First-principles data

(100)-oriented F4NbOTl surface (space group C2), film thickness 4.6 Å | GGA-PBEsol | electron affinity 3.95 eV
Ba2SH2 (space group P-3m1), (10-11) surface, 10.2 Å film | HSE | electron affinity 0.69 eV
(11-20)-oriented CdS4Zn3 surface (space group R3m), film thickness 3.9 Å | DFT-LDA | electron affinity 3.60 eV
HgZnSeTe (space group Pmn21), (100) surface, 8.5 Å film | r²SCAN | electron affinity 4.03 eV
HgSe2Zn, (100) surface slab, thickness ≈ 11 Å, indexed as {10-10} in the underlying hexagonal cell, S substituted for the outermost Se | r²SCAN | electron affinity 4.58 eV
Ba4AsBr5 (space group Immm), (100) surface, 9.7 Å film | DFT-LDA | electron affinity 1.81 eV
(110)-oriented AgCs2F6Rh surface (space group Fm-3m), film thickness 6.2 Å | HSE12 | electron affinity 2.92 eV
CaPtH4, (001) film, about 10 Å thick (on the ordered crystal's own axes), with F for the outermost H | HSE12 | electron affinity 2.80 eV